{"compound": "antimony telluride", "space_group": "P-3m1, no. 164", "system": "atomically thin sheet, 2 layers", "method": "HISS", "computed E_g [eV]": 0.94, "experiment": "bulk Sb2Te3 (tetradymite, R-3m): band gap 0.3 eV (298 K)"}
{"compound": "WCoNi2Si5", "space_group": "P3m1, no. 156", "method": "r2SCAN meta-GGA", "computed E_g [eV]": 0.00}